| Compound | Symmetry | System | Theory | Result |
|---|---|---|---|---|
| RbInO2 | R-3m | +3% uniaxial strain along [0001], other dimensions held | LDA | ΔE vs. the undeformed cell 7.763 meV per atom; uniaxial stress σ (positive in tension) 5.415 GPa |
| BaMgIn3 | #119 | - | OFR2 | formation energy -0.46 eV/atom |
| SrZrO2Se | #99 | - | GGA-PBEsol | formation energy -2.82 eV/atom |
| Cu2CdSnSTe3 | Cm | - | r²SCAN | formation energy -0.32 eV/atom |